| Crystal | Symmetry | Method | Formation enthalpy [eV/atom] |
|---|---|---|---|
| MgZr<sub>2</sub>O<sub>5</sub> | Cmcm | r2SCAN | -3.5 |
| charge-disproportionated CaFeO<sub>3</sub> | - | HSE06 | -2.1 |